DFT results

According to HSE06, orthorhombic MnCd₃O₄ (No. 47) (remark: not the ground state) has a volume per atom of 13 A^3/atom.
According to HSE06, rhombohedral NaLuPo₂ (No. 166) has a theoretical bandgap energy of 1.7 eV.
At the r2SCAN level, tetragonal Sr₂YAgF₈ (No. 139) shows a density of 4.769 g/cc, a ⟨d_NN⟩ of 2.351 Å, an a-axis lattice constant of 5.729 Å, a lattice parameter c of 11.12 Å and a ⟨d⟩ from the Y site to its 8 NNs of 2.297 Å.
At the PBEsol level, Ba3SrI4Br4 (Pm) shows an electron effective mass of 0.51 m0.
According to r²SCAN-L, monoclinic Lu₂Se₃ (lutetium(III) selenide) (No. 15) has a theoretical direct gap E_g,dir of 1.649 eV.
According to HSE06, BaSiTe3 (P-1) has a theoretical direct gap E_g,dir of 1.989 eV.
According to r2SCAN, tetragonal In₅N₄As (No. 119) has a theoretical bandgap energy of 0.0 eV.
At the PBEsol level, rhombohedral In₂Ga₃N₃Bi₂ (No. 160) (remark: without LO-TO splitting) shows a maximum zone-center phonon frequency (no LO-TO splitting) of 675 cm-1.
At the PBEsol level, tetragonal Ba₂IrZnN (No. 123) shows an enthalpy of formation of -0.4 eV/atom.
At the PBEsol level, InGa2Te2 (R3m) (remark: without LO-TO splitting) shows a maximum zone-center phonon frequency (no LO-TO splitting) of 146 cm-1.
According to AM05, TaTiRu10 (Imm2) has a N(E) within ~0.4 eV of E_F of 1.052 states/eV per atom.
At the OFR2 level, rhombohedral KAl₂NbO₆ (No. 146) shows an electron effective mass of 2.03 m0.
At the r²SCAN+rVV10 level, C15 LaCo2 (Fd-3m) shows a magnetization M of 0.5 μB per atom.
According to HISS+SOC, hexagonal LaTeF (No. 194) (at the lattice parameters of LaSeF) has a theoretical direct gap E_g,dir of 1.401 eV.
According to HSE06, tetragonal Nb₃Zn₂ (No. 139) has a theoretical bandgap energy of 0.0 eV.
At the PBEsol level, stannite copper zinc silicon sulfide shows a lowest optical phonon frequency at Γ (imaginary shown as negative) of 82.33 cm-1, an orientation-averaged phonon thermal conductivity at 300 K of 9.836 W/mK, a lattice thermal conductivity perpendicular to the c axis at 300 K of 9.894 W/mK, a c-axis lattice thermal conductivity at 300 K of 9.720 W/mK and a mean phonon thermal conductivity κ_ph at 300 K, excluding phonon-isotope scattering of 9.976 W/mK.